Zr adatom on free-standing 1L 1H-MoSe2 with one top-face Se atom exchanged for O
functional: HSE06+rVV10 on r2SCAN+rVV10 geometries
remark: not checked against measurements; the top is a crossing of two electronic states; a trap on the path costs more to leave; from below, a trap on the path costs more to leave; the highest hop lies on one face, not in the crossing
permeation barrier through the sheet from the upper side, relative to the adsorption site where the atom lands: 1.67 eV
E_b(bottom→top) through the sheet, referenced to the landing site: 0.17 eV

N/Nb(110) with 4.3 N atoms nm⁻² adsorbed on the originally clean surface, reaction N(g) → N(surface), 0.92 nm² slab cell
functional: RPBE//r2SCAN+rVV10
remark: r2SCAN+rVV10 missed its lab check
integral reaction energy at this coverage, averaged from zero coverage: -7.26 eV

atomistic model 2 of the all-amorphous SiO2-on-InGaZnO4 stack, O atom (bonded to 1 H at 0.98 Å, 1 Si at 1.67 Å and 1 Zn at 2.13 Å; bonded to the added H; 0.1 Å into the amorphous InGaZnO4 from the interface) at an O vacancy with added H (charge +3; 0.6 Å into the amorphous InGaZnO4 from the interface) in a stack
functional: HSE06 hybrid DFT
remark: one small model of the interface; includes a wider rearrangement of the stack; atoms move off their sites; the passivant doesn't stay bonded at the defect
ground-state intrinsic atomic orbital (IAO) charge on the oxygen atom: -0.89 e

initially clean GaAs(110) after adsorption of 17.7 F atoms per nm², removal of one surface atom as AsF3(g), 1.35 nm² slab cell
functional: rev-vdW-DF2//r2SCAN+rVV10
remark: not checked against measurements; a rebuilt layer, which a real surface needn't reach; an upper bound
ΔE_removal at the most favorable site found, with any ligands drawn from the surface: 1.03 eV

a Si dangling bond (backed by two Si and one O) near the interface of HfO2 on Si(001), 0.4 Å into the Si from interface 1, the upper (001) face of Si against HfO2, total charge 0, reaction: Si• + NH3 → Si-NH2 + H
functional: r2SCAN meta-GGA
remark: one path at one site in one model; the bonds that change differ from those named; the released atom ends up bonded, not free; not checked against measurements
transition-state energy relative to the isolated neutral dangling bond and gas-phase NH3: 0.60 eV

formation of NiCl* and Cl* from NiCl2* on the Al/Ni-terminated NiAl(110) slab with C2H5 preadsorbed at a surface density of 5.3 nm⁻², slab cell with a surface area of 0.94 nm²
functional: harmonic transition-state theory on RPBE//rev-vdW-DF2
remark: the layer rearranges into a lower form than its reference; the layer has a lower arrangement that the search missed; the saddle has no imaginary mode on a rigid slab; counts from the reactant's rearranged layer; the top may be too high, as its layer is in a higher form than the reactant's
200 °C forward rate constant, log10(k/s⁻¹): 9.5
300 °C forward rate constant, log10(k/s⁻¹): 10.1
400 °C forward rate constant, log10(k/s⁻¹): 10.5

RuCp2/Ir(111) (clean surface), undissociated, 0.98 molecules/nm²
functional: r2SCAN+rVV10
remark: partly dissociated, with a bond stretched by over 18%; at best metastable, as a reacted form is lower in r2SCAN+rVV10
largest change in Ru-C bond length on adsorption: 2.170 Å
largest change in C-H bond length on adsorption: 0.017 Å

ZrSi2 [Cmcm], free-standing 1.32 nm diameter [100] nanowire, 30 atoms per repeat, as Zr10Si20, 300 K, current along the wire
functional: r2SCAN meta-GGA
remark: not checked against measurements; partly reconstructed from the ideal cut
ballistic conductance: 3.99 G₀
area-specific ballistic conductance G_bal/A: 0.227 ×10¹⁵ S/m²
conductance per unit cross section relative to bulk in the ballistic limit: 0.684
conductivity ratio σ/σ_bulk assuming equal, constant relaxation times: 0.253

wurtzite AlN, (Mg_Al + Zn_Al) complex, charge +1, spin 3/2, about C1 symmetry, nucleus: N with 3 Al at 1.91 Å and 1 Mg at 2.25 Å, with the most spin
functional: r2SCAN on HSE06 geometries
remark: the ground state is unsure; in a test radical the isotropic part was over 25% off the all-electron value
isotropic part of the nitrogen-14 hyperfine tensor: 9.96 MHz
¹⁴N anisotropic hyperfine constant b (A∥ = a + 2b): 8.56 MHz

m-HfO2, Mn_Hf center, orientation-averaged, defect charge -2, spin moment 5 μ_B, concentration 1·10²⁰ cm⁻³, neglecting scattering by free electrons and holes
functional: PBEsol (partly with r2SCAN force constants) + T-matrix and Boltzmann transport
remark: the same calculation in r2SCAN missed its lab check on dopants that give free carriers; the defect's scattering is probably a little low; leaves out scattering by the defect's spin or reorientation; the host's anharmonic force constants fit less well than usual
phononic thermal conductivity k_ph at 200 K: 17.0 W m-1 K-1
phononic thermal conductivity k_ph at 400 K: 8.54 W m-1 K-1
phononic thermal conductivity k_ph at 600 K: 5.90 W m-1 K-1

Cl diffusion along the (10-11)[1-210] symmetric tilt grain boundary in hcp Ru
functional: r2SCAN meta-GGA
remark: this method missed its lab check
migration energy of the Cl–vacancy pair on Ru sites along [1-210]: 2.55 eV
migration energy of the Cl–vacancy pair on Ru sites along [10-1-2]: 3.09 eV
activation energy for migration of the Cl interstitial or interstitialcy along [1-210]: 0.86 eV
activation energy for migration of the Cl interstitial or interstitialcy along [10-1-2]: 2.72 eV

Zn2SnO4 (P4122) with 6.25% Ce substitution for Zn (1.5×10²¹ cm⁻³), neutral charge state, periodic dopant images, 4 O nearest neighbours, cell held at the pristine r2SCAN lattice, site symmetry 2
functional: r2SCAN meta-GGA
remark: the same calculation in HSE06 missed its lab check
spin-orbit correction to the optical effective mass m*_opt in a rigid-band model of the pristine host at equal electron density: 0.0 %

the aqueous conversion of [Sc(C2O4)2(H2O)3]⁻ (pentagonal bipyramidal, singlet, ligand bound by 4 carboxyl O) to [Sc(C2O4)2(H2O)4]⁻ (dodecahedral, singlet, ligand bound by 4 carboxyl O), balanced by liquid water; ligand, in any protonation state: oxalate
functional: PBE0-D3(BJ)/SMD//B3LYP-D4 with no outer waters
remark: not checked against measurements
standard Gibbs energy change at 25 °C: 26.9 kJ mol⁻¹

amorphous ternary oxide containing indium and zinc in a mole ratio of 5 to 1, O atom (bonded to 2 In and 1 Zn at 1.93 to 2.10 Å), quenched structure 7, no defects
functional: r2SCAN with semicore states
remark: such values missed their lab check; a learned potential made the glass
C_Q (e²qQ/h) of ¹⁷O: 4.55 MHz

O vacancy with 2 N in place of 2 O beside it near the interface of amorphous HfO2 on amorphous In2O3, z = 0.6 Å into amorphous In2O3, with z = 0 at interface 1
functional: HISS
remark: one site in one model; the glass itself may hold the carrier; the defect moves or rebonds away from this site; includes a wider rearrangement of the stack; an unsure charge correction; the same calculation in HSE06 missed its lab check
(+6/+3) charge transition level above the VBM of amorphous In2O3: 2.33 eV

reaction TaH3Cp2* + H* → TaH2Cp2* + H2* on N-terminated ε-TaN(10-11)
functional: optB88-vdW//rev-vdW-DF2
remark: the same calculation in rev-vdW-DF2 missed its lab check; an adsorbate's ring lies on the surface, and has nearly left its metal; the barrier may be far too high, as the path may not begin at the reactant's lowest pose; no saddle, and the path may rise further; a reactant or product has no intact minimum
activation energy along the proposed path, from separately adsorbed reactants: 2.87 eV

zincblende SiC, (O_C + Va_Si) complex, most stable configuration of each charge state
functional: r2SCAN meta-GGA
remark: the spin is unsure; not checked against measurements
trap level E_t − E_v (+1/0): 0.74 eV
pressure coefficient of the (+1/0) transition level relative to the valence band maximum: -8 meV/GPa
pressure coefficient of the energy separation from the (+1/0) level up to the CBM: 5 meV/GPa

reaction InF3(g) + SiHCl3(g) → In(SiCl3)F2(g) + HF(g)
functional: transition-state theory with Eckart tunneling on r2SCAN-D4//ωB97X-D3(BJ)
remark: not checked against measurements
log10 k_HPL at 100 °C (k in cm³/molecule/s): -24.2
log10 k_HPL at 200 °C (k in cm³/molecule/s): -22.1
log10 k_HPL at 300 °C (k in cm³/molecule/s): -20.7
log10 k_HPL at 400 °C (k in cm³/molecule/s): -19.7

amorphous ternary oxide containing indium and gallium in a mole ratio of 1 to 2, O atom (bonded to 2 In and 1 Ga; 3.36 Å from the defect) at interstitial H (charge +1; as a hydroxyl; nearest metals Ga at 2.6 Å, Ga at 2.6 Å, Ga at 2.7 Å, Ga at 3.1 Å and In at 3.3 Å)
functional: r2SCAN meta-GGA
remark: not checked against measurements; a learned potential made the glass; includes a lasting rearrangement of the glass; without the cell's charged background, about 0.2 eV higher per unit of positive charge; with the core hole its sign may differ
initial-state O 1s core-level binding energy shift relative to the O average in the defect-free film: 0.00 eV
O 1s binding energy shift without final-state effects, relative to the same atom in the absence of the defect: 0.13 eV

dissociation of adsorbed CHCHCCHCHCHO into adsorbed CHCHCCHCHCO and H on Rh(100)
functional: harmonic transition-state theory on rev-vdW-DF2
remark: this method missed its lab check on barriers
200 °C forward rate constant, log10(k/s⁻¹): 11.7
300 °C forward rate constant, log10(k/s⁻¹): 12.0
400 °C forward rate constant, log10(k/s⁻¹): 12.2
log10 k_b (s⁻¹ per site, unit coverages) at 300 °C: 7.1

c-In2O3, (C_O + Ti_In) complex, charge +2, C1 symmetry, atom: the defect's C, with 1 O, 1 Ti and 2 In as neighbours
functional: r2SCAN meta-GGA
Einstein frequency along the stiffest axis (all other atoms fixed): 812 cm-1
ν̃_E (intermediate-stiffness axis, all other atoms fixed): 611 cm-1
Einstein-oscillator wavenumber ν̃_E for one atom vibrating along its axis of smallest force constant in an otherwise rigid lattice: 313 cm-1

amorphous ternary oxide containing indium and zinc in a mole ratio of 1 to 3, O atom (neighbours Zn at 1.89 Å (which has 4 O), Zn at 1.93 Å (4 O), Zn at 2.09 Å (4 O), In at 2.11 Å (5 O)), quenched structure 6, no defects, broadening of 1 eV, energy axis shifted so the ZnO peak matches experiment
functional: r2SCAN with a full core hole
remark: not checked against measurements; a learned potential made the glass
σ_peak (O K-edge absorption, 1st of 3 peaks): 0.92 Mb
maximum cross-section σ_max of O K-edge absorption peak 2 of 3: 0.83 Mb
oxygen K-edge X-ray absorption cross section at peak 3 of 3: 0.52 Mb

the reaction Ni(CO)* → Ni* + CO* on Si-terminated NiSi2(111) precovered with 15.6 Ni per nm², 1.15 nm² cell
functional: r2SCAN+rVV10//rev-vdW-DF2
remark: the same calculation in rev-vdW-DF2 missed its lab check on clean surfaces' barriers
forward activation barrier from the adsorbed reactant: 0.83 eV
activation energy of the reverse reaction from the separately adsorbed products: 0.55 eV

low-cristobalite SiO2(101) (single-silanol coverage: 4.9 nm⁻²), band of the Si-O stretch of OH bonded to In and Si (one mode per cell) at the reacting site after the step O-SiMe3* + InMe3 → O-InMe2* + SiMe4 (earlier: SiMe3(NMe2) binds at O-H and loses NMe2 as HNMe2), 1.6 nm² per periodic cell
functional: r2SCAN+rVV10
remark: such values missed their lab check in r2SCAN+rVV10; the product may have lower forms
harmonic vibrational wavenumber ν̃: 859 cm-1
harmonic frequency ω of the deuterated analog (D for H): 859 cm-1